DFT results

- alpha-quartz silica (space group P3<sub>2</sub>21), oxygen–silicon divacancy (VO–VSi), net spin 0 μB at charge 0 and 1 μB at charge -1, in a metastable form at charge -1: DFT-r2SCAN (remark: this method missed its lab check) (0/-1) acceptor level above the valence band 2.60 eV, (0/-1) acceptor level below the conduction band 4.01 eV
- reaction of adsorbed ScCp2Cl with adsorbed AlH<sub>2</sub> to give adsorbed ScCp2 and adsorbed AlH<sub>2</sub>Cl on the Al/Sc-terminated (111) surface of Al<sub>3</sub>Sc: harmonic transition-state theory on optB88-vdW//rev-vdW-DF2 (remark: the same calculation in rev-vdW-DF2 missed its lab check on barriers) log10(k<sub>f</sub>/s⁻¹) at 200 °C, per site at unit coverages 5.9, log10(k<sub>f</sub>/s⁻¹) at 300 °C, per site at unit coverages 7.0, log10(k<sub>f</sub>/s⁻¹) at 400 °C, per site at unit coverages 7.9, log10 of the reverse reaction rate per site in s⁻¹ at unit coverages and 300 °C 10.9
- isolated slab with 3 metal-atom layers built from bulk ferroelectric Pca21 HfO<sub>2</sub> in the (111) orientation, polar axis c, with 4 H2O taken up on each face per 45 Å² cell: one-shot HSE06 on r2SCAN+rVV10 orbitals and geometries (remark: this method missed its lab check; some molecules are loosely bound and turn easily; sensitive to the arrangement of H; the k-mesh can miss a band edge) IP (bulk VBM, P⁺ surface) 6.27 eV, ionisation energy from the bulk band edge (polarisation's negative face) 8.73 eV
- polar orthorhombic (Pca21) ZrO<sub>2</sub> with Zn on 9.38% of the cation sites and compensating vacancies on 4.69% of the O sites, stress-free, one quasi-random Zr29Zn3O61 cell, single domain, axis 1 the long one and 3 along the polarization as counted from fluorite: DFT-PBEsol (remark: not checked against measurements) elastic stiffness coefficient c44 (Voigt notation) 60 GPa, elastic stiffness coefficient c55 (Voigt notation) 66 GPa, elastic stiffness coefficient c66 (Voigt notation) 85 GPa
- wurtzite GaN doped with O (12.5% of anion sites), charge-compensated by cation vacancies (4.17% of cation sites), stress-free, Ga46N42O6 cell: DFT-HSE06 (remark: not checked against measurements) ε<sub>⊥</sub>^S (static, E ⊥ c) 8.90, ε<sub>33</sub>^S (static) 10.13
- TiAl (space group P4/mmm), C migration by the interstitial mechanism, at the highest saddle for diffusion within the (001) plane, C next to 2 Al and 2 Ti: DFT-r2SCAN (remark: run without spin, though r2SCAN would give the crystal moments) energy ħω of the lower of the two C modes transverse to the diffusion path (frozen lattice) 56 meV, energy ħω of the higher of the two C modes transverse to the diffusion path (frozen lattice) 96 meV
- Ir(EtCp)(chd) adsorbed on Ir(111) precovered with 5.6 NH per nm², 1.61 nm² cell, chd: 1,3-cyclohexadiene: rev-vdW-DF2 (remark: this method missed its lab check on clean surfaces; the layer has a lower arrangement that the search missed; the search may have missed a lower arrangement of the layer) adsorption energy ΔE<sub>ads</sub> (exothermic negative) -1.05 eV
- MoC (molybdenum monocarbide) (space group P-6m2), Co interstitial (Co<sub>i</sub>): PBEsol on r2SCAN geometries (remark: not checked against measurements) solution energy of Co relative to bulk Co 5.09 eV
- In-Ga-Zn oxide (amorphous, 4:1:1 metal atomic ratio), In atom (bonded to 5 O; 3.98 Å from the defect) (the higher in coupling of 2 such) at an O vacancy (charge 0; the missing O was bonded to 2 In and 1 Ga; nearest metals In at 1.6 Å, In at 1.8 Å, Ga at 2.8 Å, In at 3.2 Å and In at 3.9 Å): DFT-r2SCAN (remark: such values missed their lab check, which had only other elements; a learned potential made the glass; includes a lasting rearrangement of the glass) ¹¹⁵In NQCC (C_Q) 237 MHz, EFG asymmetry parameter η 0.73
- H interstitial in amorphous In-Ga-O (In:Ga = 1:5), 180-atom sample no. 1: HSE06 + transition-state theory with r2SCAN prefactors (remark: a learned potential made the glass; the activation energy is too high, to judge by measurements) activation energy E<sub>a</sub> for diffusion of the defect with charge +1 between 100 and 400 °C 1.42 eV, log10 of the pre-exponential factor of the diffusion coefficient in cm²/s, q = +1, from 100 to 400 °C -1.3
- 6-cation-layer free-standing (0001) slab of hexagonal wurtzite AlN (P63mc), 2×2 cell, with 3 × (NH2⁻ added on the positive face and H⁺ added on the negative face) per 33 Å² cell: r2SCAN on r2SCAN+rVV10 geometries (remark: not checked against measurements; sensitive to the arrangement of H) vacuum level of the positively polarized surface relative to the negatively polarized surface 1.56 eV
- a-Si<sub>3</sub>N<sub>4</sub> slab terminated by NH<sub>2</sub> (4.3 nm⁻²) and NH (4.3 nm⁻²), dicarbonyl(methylcyclopentadienyl)(nitrosyl)molybdenum adsorbed on a full inhibitor layer of acetic acid (bound by AcOH + NH2* → C2H3O2* + NH3; 4.3 per nm²), 1.16 nm² cell, gas at 10 Pa: transition-state theory on optB88-vdW//r2SCAN+rVV10 (remark: not checked against measurements; one patch of a glass that a learned potential made; the slab has a lower form; with estimated vibrations) log10 of the equilibrium fractional coverage by the intact molecule at 250 °C, ignoring reactions -4.5
- Cu at the Σ5 (001) twist grain boundary in fcc Rh, 1.38 solute atoms per nm²: DFT-PBEsol (remark: the same calculation in r2SCAN missed its lab check) segregation energy at the most stable site, relative to the most stable site in bulk Rh (negative = bound) -0.24 eV
- Al(111) with 0.9 Cl/nm² on the terrace, etch step *AlCl + *Cl → AlCl2(g) (the Al is an adatom, and takes Cl from the terrace), 1.10 nm² cell: r2SCAN+rVV10 (remark: not checked against measurements; the open-shell product is less sure; the saddle may be that of another motion) E<sub>a</sub>,overall (largest rise from any state to a later one, incl. desorption) 2.23 eV
- Co (0001), bare, reaction MoO2Cl2 → MoOCl2* + O* at a full inhibitor layer of (dimethylamino)trimethylsilane (bound by SiMe3(NMe2) → SiC5H14N* + ½ H2; 2.0 per nm²), less one molecule per cell,, 1.47 nm² cell: r2SCAN+rVV10 d<sub>TS</sub>(Mo–O), reacting atoms 3.01 Å, d<sub>TS</sub>(Mo–Co), reacting atoms 2.81 Å, d<sub>TS</sub>(O–Co), reacting atoms 1.90 Å
- CO incorporated substitutionally on the selenium sublattice of a free-standing InSe monolayer: DFT-HSE06 (remark: the same atoms are lower as another defect; not checked against measurements) formation energy when neutral (from graphite, O2 gas and solid Se) 2.05 eV
- InF3(01-12), reaction In(OCH3)2* + F* + Si(CH3)3(OCH3)(g) → In(OCH3)3* + SiF(CH3)3(g) at a top In atom (originally bonded to 6 F), 1.17 nm² cell: ωB97M-V//r2SCAN+rVV10 (remark: not checked against measurements) reaction energy of the ligand's uptake -0.24 eV
- chlorine-passivated Si(100)-2×1 surface with one chlorine atom on each dimer atom, etch step (*Si)2(*SiCl)SiCl + HF(g) → (*Si)2(*SiCl)SiF + HCl(g) (HF replacing Cl), 1.18 nm² cell: r2SCAN+rVV10 (remark: its k-points omit Γ, so the gap may be too wide) theoretical pre-reaction bandgap of the thin slab with surface states 1.51 eV, theoretical thin-slab energy gap at the reaction saddle point, taking surface states into account 1.49 eV, theoretical band gap E<sub>g</sub> of the thin slab after reaction (surface states included, any gas-phase product removed) 1.50 eV
- sinoite (disilicon dinitride oxide), O–vacancy defect pair (ON–VSi), charge -3, C1 symmetry, atom: the defect's O, with 2 Si as neighbours: DFT-r2SCAN Si-O-Si angle 163 degrees
- WF<sub>3</sub> on the (110) surface of tungsten: detailed balance with unit sticking on rev-vdW-DF2 (remark: this method missed its lab check on binding energies) log10 k<sub>des</sub>(200 °C) in s⁻¹ -38.9, log10 k<sub>des</sub>(300 °C) in s⁻¹ -29.0, log10 k<sub>des</sub>(400 °C) in s⁻¹ -22.0
- c-boron arsenide, As-site Ge (GeAs), charge -1, no free-carrier scattering, 1e20 defects/cm³: HSE06 (partly with r2SCAN force constants) + T-matrix and Boltzmann transport (remark: the same calculation in r2SCAN missed its lab check on dopants that give free carriers; the change in the bonds probably reaches beyond the atoms calculated) phonon heat conductivity at a temperature of 200 K 1240 W/(m·K), phonon heat conductivity at a temperature of 400 K 690 W/(m·K), phonon heat conductivity at a temperature of 600 K 416 W/(m·K)
- interstitial O<sub>2</sub> in amorphous InGaZnO_x (In:Ga:Zn = 2:1:2), at a site beside a void where it rests at charge 0 as a triplet O2 molecule, with O bonded to In at 2.57 Å, and O bonded to no metal: DFT-HSE06 (remark: a learned potential made the glass; not checked against measurements, and a related check on crystals missed; one site in one model) effective Hubbard correlation energy U of the defect 0.51 eV
- ferroelectric Pca2_1 Hf<sub>0.5</sub>Zr<sub>0.5</sub>O<sub>2</sub>(001) film sandwiched between W(110) electrodes under short-circuit conditions, 4 cation planes thick, ordered alloy, bcc W strained to fit the film, abrupt single-domain model, polarization counted from cubic fluorite, at the interface that the polarization points toward: r2SCAN+rVV10 (remark: not checked against measurements) areal density of contacts between hafnium in the film and tungsten in the electrode 15.1 per nm², closest Hf(film)···W(electrode) contact 2.83 Å, average Hf(film)–W(electrode) contact distance 3.29 Å
- reaction Ru(acac)3(g) + 3/2 SiH4(g) → Ru(s) + 3/2 SiH3OC(CH3)(CHC(CH3)(O))(g) + 3 C2H4(g) + 3/2 CO2(g), acac: acetylacetonate: optB88-vdW//rev-vdW-DF2 (remark: this method missed its lab check, putting depositions too far uphill) reaction energy (electronic) 0.84 eV, reaction free energy ΔG(T = 200 °C, p<sub>i</sub> = 1 bar for each gas) -2.06 eV, reaction free energy ΔG(T = 300 °C, p<sub>i</sub> = 1 bar for each gas) -2.63 eV, reaction free energy ΔG(T = 400 °C, p<sub>i</sub> = 1 bar for each gas) -3.20 eV